Simulation summary

* HfTaNi₆ (P6̄m2, hexagonal), +2% biaxial strain parallel to (112̄0), zero out-of-plane strain: MACE-MPA-0 (machine-learned potential) strain energy Es 13.99 meV atom⁻¹, mean in-plane stress σ∥ (positive = tensile) 8.499 GPa
* calcite-type CoCO₃, -1.5% uniaxial strain parallel to [0001]: DFT (r2SCAN) maximum site-projected spin moment 2.583 μ_B, strain energy Es 0.823 meV atom⁻¹, σ_uniaxial (tensile > 0) -1.919 GPa
* Ti₂CrN₃ (P3̄m1, trigonal): DFT (PBEsol) net spin moment 0.36 Bohr magnetons per atom
* B2 NiMn, strained +3% in shear between [001] and [110]: rSCAN near-Fermi-level density of states (DOS, window half-width ≈ 0.2 eV) 0.535 states/eV per atom, spin polarization near EF -40.62 %, maximum site-projected spin moment 3.831 μ_B, strain energy Es 4.126 meV atom⁻¹, σ_shear 3.464 GPa